Calculated properties

ScPb$_{2}$VO$_{6}$ [P4/mmm, no. 123]; r2SCAN meta-GGA (remark: doubtful); density of states within about 0.2 eV of the Fermi level: 0.040 states/eV per atom
TaZrC$_{2}$ [R$\bar{3}$m, no. 166]; DFT (PBEsol); density of states within about 0.2 eV of the Fermi level: 0.257 states/eV per atom
hexagonal close-packed magnesium; DFT (PBE); density of states within about 0.2 eV of the Fermi level: 0.427 states/eV per atom
Ru$_{4}$CoPtNi$_{2}$ [P4/mmm, no. 123]; DFT (PBE); density of states within about 0.2 eV of the Fermi level: 1.325 states/eV per atom; spin polarisation near the Fermi level: -5.82 %; largest spin moment on one atom: 1.340 μB